Computed values

Crystal	Case	Method	Remark	Pseudocubic short-axis length [Å]	Intermediate pseudo-cubic cell parameter [Å]	Longest pseudocubic lattice parameter [Å]
ZrO2:Al,Ti (P21/c monoclinic), Al on 12.5% and Ti on 6.25% of cation sites, compensating vacancies on 3.12% of O sites	σ = 0, single SQS configuration, Zr26Al4Ti2O62	LDA	not checked against measurements	5.048	5.104	5.229